{"compound": "TaC", "space_group": "Fm-3m", "system": "free-standing 0.6 nm diameter [110] nanowire, 8 atoms per repeat, as Ta4C4", "method": "RPBE on rescaled r2SCAN geometries", "remark": "not checked against measurements", "energy per atom relative to the bulk crystal at 0 K [eV per atom]": 1.342, "excess energy normalized by the nominal surface area at 0 K [J m⁻²]": 2.85}
{"compound": "tantalum silicide (TaSi2)", "space_group": "P6222", "system": "substrate-free layer, 0.87 nm thick, parallel to the (0001) plane, 4-atomic-layer-thick film", "method": "PBEsol on rescaled r2SCAN geometries", "remark": "not checked against measurements", "energy per atom relative to the bulk crystal at 0 K [eV per atom]": 0.533, "excess energy normalized by the nominal surface area at 0 K [J m⁻²]": 2.60}
{"compound": "Ni2Al3", "space_group": "P-3m1", "system": "free-standing 0.61 nm diameter [10-10] nanowire, 15 atoms per repeat, as Al9Ni6", "method": "RPBE on rescaled r2SCAN geometries", "remark": "not checked against measurements", "energy per atom relative to the bulk crystal at 0 K [eV per atom]": 0.986, "excess energy normalized by the nominal surface area at 0 K [J m⁻²]": 1.73}
{"compound": "Ti", "space_group": "P63/mmc", "system": "free-standing [2-1-10] nanowire (d = 0.87 nm), periodic cell containing 10 atoms", "method": "RPBE on rescaled r2SCAN geometries", "remark": "not checked against measurements", "energy per atom relative to the bulk crystal at 0 K [eV per atom]": 0.935, "excess energy normalized by the nominal surface area at 0 K [J m⁻²]": 1.84}
{"compound": "Os-Al compound Os2Al3", "space_group": "I4/mmm", "system": "substrate-free layer, 1.32 nm thick, parallel to the (110) plane, 6-atomic-layer-thick film", "method": "PBEsol on rescaled r2SCAN geometries", "remark": "not checked against measurements", "energy per atom relative to the bulk crystal at 0 K [eV per atom]": 0.308, "excess energy normalized by the nominal surface area at 0 K [J m⁻²]": 2.38}
{"compound": "TiAl", "space_group": "P4/mmm", "system": "free-standing 1.83 nm thick (110) film, indices of the four-atom cell, 13 atomic layers, both faces Al-terminated", "method": "DFT (r2SCAN)", "remark": "not checked against measurements; magnetic here, unlike the bulk, perhaps spuriously", "energy ΔE above the bulk crystal at T = 0 K with Al metal as the reservoir for atoms in excess of stoichiometry [eV per atom]": 0.145, "nominal-area surface energy γ (0 K, excess atoms at the chemical potential of bulk Al metal) [J m⁻²]": 1.32}
{"compound": "tantalum phosphide (TaP)", "space_group": "I41md", "system": "free-standing [110] nanowire (d = 1.57 nm), 58 atoms per unit cell, composition Ta29P29", "method": "DFT (r2SCAN)", "remark": "not checked against measurements; partly reconstructed from the ideal cut; magnetic here, unlike the bulk, perhaps spuriously", "energy per atom relative to the bulk crystal at 0 K [eV per atom]": 0.626, "excess energy normalized by the nominal surface area at 0 K [J m⁻²]": 2.50}
{"compound": "osmium silicide (OsSi)", "space_group": "Pm-3m", "system": "free-standing [111] nanowire (d = 0.44 nm), 6 atoms per unit cell, composition Os3Si3", "method": "PBEsol on rescaled r2SCAN geometries", "remark": "not checked against measurements", "energy per atom relative to the bulk crystal at 0 K [eV per atom]": 2.065, "excess energy normalized by the nominal surface area at 0 K [J m⁻²]": 2.85}
{"compound": "Al3Hf", "space_group": "I4/mmm", "system": "free-standing 1.99 nm thick (001) film, D022 structure, 9 atomic layers, both faces Al-terminated", "method": "DFT (r2SCAN)", "remark": "not checked against measurements", "energy ΔE above the bulk crystal at T = 0 K with Al metal as the reservoir for atoms in excess of stoichiometry [eV per atom]": 0.145, "nominal-area surface energy γ (0 K, excess atoms at the chemical potential of bulk Al metal) [J m⁻²]": 1.36}
{"compound": "Pd2Al3", "space_group": "P-3m1", "system": "free-standing 1.17 nm thick (10-10) film, 10 atomic layers, both faces Al-terminated", "method": "PBEsol on rescaled r2SCAN geometries", "remark": "not checked against measurements", "energy ΔE above the bulk crystal at T = 0 K with Al metal as the reservoir for atoms in excess of stoichiometry [eV per atom]": 0.252, "nominal-area surface energy γ (0 K, excess atoms at the chemical potential of bulk Al metal) [J m⁻²]": 1.49}
{"compound": "NbAs", "space_group": "I41md", "system": "free-standing 4.12 nm thick (001) film, 28 atomic layers, unlike faces with the top one Nb-terminated", "method": "DFT (r2SCAN)", "remark": "not checked against measurements; magnetic here, unlike the bulk, perhaps spuriously", "energy per atom relative to the bulk crystal at 0 K [eV per atom]": 0.106, "excess energy normalized by the nominal surface area at 0 K [J m⁻²]": 1.97}
{"compound": "Cu-Al compound Cu3Al", "space_group": "Pmmn", "system": "free-standing [001] nanowire (d = 0.74 nm), stoichiometry Al4Cu12, 16 atoms per cell along the wire, b longer than a", "method": "PBEsol on rescaled r2SCAN geometries", "remark": "not checked against measurements", "energy per atom relative to the bulk crystal at 0 K [eV per atom]": 0.799, "excess energy normalized by the nominal surface area at 0 K [J m⁻²]": 1.98}
{"compound": "tantalum silicide (Ta2Si)", "space_group": "I4/mcm", "system": "substrate-free layer, 0.29 nm thick, parallel to the (110) plane, 3 atomic planes, both surfaces ending in Ta 0.75 Å above the adjacent Si plane as cut", "method": "DFT (r2SCAN)", "remark": "not checked against measurements; the relaxation wasn't fully converged; magnetic here, unlike the bulk, perhaps spuriously", "energy per atom relative to the bulk crystal at 0 K (excess atoms referenced to diamond-structure Si) [eV per atom]": 1.699, "surface energy per nominal area at 0 K (excess atoms referenced to diamond-cubic Si) [J m⁻²]": 2.47}
{"compound": "HfN", "space_group": "Fm-3m", "system": "free-standing 1.02 nm diameter [100] nanowire, 32 atoms per repeat, as Hf16N16", "method": "RPBE on rescaled r2SCAN geometries", "remark": "not checked against measurements", "energy per atom relative to the bulk crystal at 0 K [eV per atom]": 0.472, "excess energy normalized by the nominal surface area at 0 K [J m⁻²]": 1.65}
{"compound": "Au-Al compound AuAl2", "space_group": "Fm-3m", "system": "substrate-free layer, 0.35 nm thick, parallel to the (111) plane, 3 atomic planes, both surfaces ending in Al 0.87 Å above the adjacent Au plane as cut", "method": "PBEsol on rescaled r2SCAN geometries", "remark": "not checked against measurements", "energy per atom relative to the bulk crystal at 0 K [eV per atom]": 0.652, "excess energy normalized by the nominal surface area at 0 K [J m⁻²]": 1.01}
{"compound": "platinum silicide (Pt2Si)", "space_group": "I4/mmm", "system": "free-standing [001] nanowire (d = 0.77 nm), 18 atoms per unit cell, composition Pt12Si6", "method": "DFT (r2SCAN)", "remark": "not checked against measurements; magnetic here, unlike the bulk, perhaps spuriously", "energy per atom relative to the bulk crystal at 0 K [eV per atom]": 0.966, "excess energy normalized by the nominal surface area at 0 K [J m⁻²]": 1.93}